DFT results

Compound  Symmetry  Case  Method  Remark  Mean electron effective mass [m_e]  measured
indium(III) oxide  Cmc2_1, orthorhombic  biaxial ε_∥ = -1.5%, (001) plane  r2SCAN+rVV10  -  0.29  unstrained In2O3 (cubic, Ia-3): electron mass 0.3 m_e
C4F6  R-3m  at 6 GPa  HSE06+D3  -  3.13  -
MgLa2SiO6  R-3, rhombohedral  -  HSE06  -  0.70  -
LaHI2  R3m  -  LDA+U  doubtful  1.69  -
BaAl2Ga2O7  P6_3/m, hexagonal  at a pressure of 4.5 GPa  AM05  -  0.37  -
La2O3  Pnma  -1% biaxial strain in the (100) plane  PBEsol  -  0.78  -
Cs2AuBi  Cmcm  -1.5% biaxial strain in the (100) plane  HSE06  -  0.22  -
MgHg2Pb2Te5  Imm2, orthorhombic  -  r²SCAN  doubtful  0.45  -
BiSbSe4  P-1, triclinic  -  HSE06+D3  -  0.21  -
Al6Se5S  P3m1, trigonal  at a pressure of 1.5 GPa  TASK  doubtful  0.50  -
Ge2ZnO3  P21/m  -  rev-vdW-DF2  -  1.58  -
AsOF  P2_1, monoclinic  -  AK13  -  1.47  -
CuAgAl2S3Te  Cm, monoclinic  -  HSE06  -  0.23  -
HgMg5Se4Te2  P3m1, trigonal  -  HSE06  -  0.17  -
C8H6N2O2S4  P-1, triclinic  at a pressure of 1.5 GPa  PBEsol+D3  -  0.77  -
ordered Zn1.5Cd0.5GaNO2  P1, triclinic  -  r²SCAN  -  0.16  -